compound & symmetry & system & method & remark & ¹¹⁵In isotropic hyperfine constant [MHz] & axial component of the ¹¹⁵In hyperfine tensor, (A∥ − a$_{iso}$)/2 [MHz] \\
\hline
bixbyite In$_2$O$_3$ & Ia-3 & osmium substitutional on indium (OsIn), charge +2, spin 3/2, on the In site with 6 O at a mean 2.18 Å, about S6 symmetry, nucleus: In with 6 O at 2.11 to 2.24 Å, 3.86 Å from the atom with the most spin, mean of 6 alike & r²SCAN on HSE06 geometries & the isotropic part lacks core polarization & 10.9 & 0.81 \\